DFT results

Sr$_{5}$As$_{2}$OSe (Cmc2$_{1}$) | r²SCAN+rVV10 | selenium 4p occupation number per atom 5.4 | selenium 4p band centre (filled states only, valence band top at zero) -2.81 eV
NiAgBi$_{2}$ (P$\bar{3}$m1) | DFT (r2SCAN) | bismuth 6p occupation number per atom 3.4 | E$_{F}$-referenced center of mass of the occupied Bi 6p partial DOS -3.20 eV
Ce2Pt7Si4 (Pnma) | DFT (r2SCAN) | silicon 3p occupation number per atom 2.8 | E$_{F}$-referenced center of mass of the occupied Si 3p partial DOS -4.46 eV
Ba2AuSn2 (C2/m) | DFT (r2SCAN) | barium 5p occupation number per atom 6.0 | E$_{F}$-referenced center of mass of the occupied Ba 5p partial DOS -13.82 eV | gold 5d occupation number per atom 9.7 | E$_{F}$-referenced center of mass of the occupied Au 5d partial DOS -4.36 eV | tin 5s occupation number per atom 1.6 | E$_{F}$-referenced center of mass of the occupied Sn 5s partial DOS -6.93 eV
V$_{5}$Ru$_{6}$Ga (Cmmm) | DFT (r2SCAN) | vanadium 3d occupation number per atom 3.7 | E$_{F}$-referenced center of mass of the occupied V 3d partial DOS -2.78 eV | ruthenium 4d occupation number per atom 7.3 | E$_{F}$-referenced center of mass of the occupied Ru 4d partial DOS -3.44 eV | gallium 4s occupation number per atom 1.1 | E$_{F}$-referenced center of mass of the occupied Ga 4s partial DOS -8.04 eV
Ag3PdF7 (Cm) | DFT (r2SCAN) | silver 4d occupation number per atom 9.8 | silver 4d band centre (filled states only, valence band top at zero) -1.39 eV | palladium 4d occupation number per atom 7.7 | palladium 4d band centre (filled states only, valence band top at zero) -4.40 eV | fluorine 2p occupation number per atom 5.6 | fluorine 2p band centre (filled states only, valence band top at zero) -4.28 eV
Sr6RhAu (C2/m) | r²SCAN+rVV10 | rhodium 4d occupation number per atom 9.2 | E$_{F}$-referenced center of mass of the occupied Rh 4d partial DOS -1.82 eV | gold 5d occupation number per atom 9.9 | E$_{F}$-referenced center of mass of the occupied Au 5d partial DOS -4.95 eV
Y$_{6}$In$_{5}$Al (Cmmm) | DFT (r2SCAN) | yttrium 4d occupation number per atom 2.1 | E$_{F}$-referenced center of mass of the occupied Y 4d partial DOS -2.07 eV | indium 5s occupation number per atom 1.2 | E$_{F}$-referenced center of mass of the occupied In 5s partial DOS -6.00 eV | indium 5p occupation number per atom 2.2 | E$_{F}$-referenced center of mass of the occupied In 5p partial DOS -2.33 eV
CuNiS$_{2}$ (Pmn2$_{1}$) | DFT (r2SCAN) | copper 3d occupation number per atom 9.6 | E$_{F}$-referenced center of mass of the occupied Cu 3d partial DOS -2.55 eV | nickel 3d occupation number per atom 8.6 | E$_{F}$-referenced center of mass of the occupied Ni 3d partial DOS -2.36 eV | sulfur 3p occupation number per atom 4.7 | E$_{F}$-referenced center of mass of the occupied S 3p partial DOS -4.27 eV
ScNbAs$_{2}$ (R3m) | DFT (r2SCAN) | scandium 3d occupation number per atom 1.9 | E$_{F}$-referenced center of mass of the occupied Sc 3d partial DOS -3.19 eV | niobium 4d occupation number per atom 4.3 | E$_{F}$-referenced center of mass of the occupied Nb 4d partial DOS -2.91 eV | arsenic 4s occupation number per atom 1.5 | E$_{F}$-referenced center of mass of the occupied As 4s partial DOS -11.78 eV
YGaO$_{3}$ (C2/c) | DFT (r2SCAN) | oxygen 2p occupation number per atom 5.0 | oxygen 2p band centre (filled states only, valence band top at zero) -1.88 eV
Hf$_{4}$MoIn$_{3}$ (P4/mmm) | DFT (r2SCAN) | indium 5p occupation number per atom 2.3 | E$_{F}$-referenced center of mass of the occupied In 5p partial DOS -3.15 eV
Ca$_{3}$Be$_{6}$(B$_{3}$O$_{10}$)(BO$_{3}$)$_{2}$F (P6$_{3}$/m) | DFT (r2SCAN) | boron 2p occupation number per atom 1.1 | boron 2p band centre (filled states only, valence band top at zero) -5.09 eV | oxygen 2p occupation number per atom 5.0 | oxygen 2p band centre (filled states only, valence band top at zero) -3.12 eV | fluorine 2p occupation number per atom 5.7 | fluorine 2p band centre (filled states only, valence band top at zero) -3.97 eV
Sr2Au4Ga3Bi (P-4m2) | DFT (r2SCAN) | gold 5d occupation number per atom 9.6 | E$_{F}$-referenced center of mass of the occupied Au 5d partial DOS -4.94 eV | gallium 4s occupation number per atom 1.5 | E$_{F}$-referenced center of mass of the occupied Ga 4s partial DOS -6.26 eV | gallium 4p occupation number per atom 2.5 | E$_{F}$-referenced center of mass of the occupied Ga 4p partial DOS -2.99 eV
MnH10C8O12 (P-1, triclinic) | r²SCAN+U+rVV10 | oxygen 2p occupation number per atom 4.8 | oxygen 2p band centre (filled states only, valence band top at zero) -5.05 eV
La$_{3}$Pd$_{3}$In$_{2}$Sn (Amm2) | DFT (r2SCAN) | indium 5s occupation number per atom 1.1 | E$_{F}$-referenced center of mass of the occupied In 5s partial DOS -5.43 eV | indium 5p occupation number per atom 2.1 | E$_{F}$-referenced center of mass of the occupied In 5p partial DOS -2.04 eV | tin 5s occupation number per atom 1.3 | E$_{F}$-referenced center of mass of the occupied Sn 5s partial DOS -7.42 eV